Computed values

orthorhombic BZBP (Pmn21, no. 31) was studied in DFT (r2SCAN) (remark: without LO-TO splitting), where its maximum zone-center phonon frequency (no LO-TO splitting) equals 1439 1/cm.